DFT results

ordered In0.2Al0.8P0.2Sb0.8 in I-4, No. 82 by HSE → calculated lowest direct band-gap energy E_dir 2.078 eV
Cs2LaBiTe4 in P2/m by HSE → calculated lowest direct band-gap energy E_dir 2.207 eV
CsLaO2 in R3m, No. 160 by LDA → calculated lowest direct band-gap energy E_dir 3.015 eV
Ga2SSe2 in Imm2, No. 44 by M06 → calculated lowest direct band-gap energy E_dir 3.056 eV
ordered Sn0.25Si0.75 in R-3m, No. 166, biaxially strained by +1.5% in the (0001) plane by HSE → calculated lowest direct band-gap energy E_dir 0.736 eV
CdInAsS in R3m, No. 160, -1.5% axial strain in the [0001] direction by B3PW91 → calculated lowest direct band-gap energy E_dir 1.143 eV
NbGaBr6 in R-3, No. 148 by HSE → calculated lowest direct band-gap energy E_dir 1.358 eV
CdZn2STeSe in C2, No. 5 by RS-DDH → calculated lowest direct band-gap energy E_dir 1.871 eV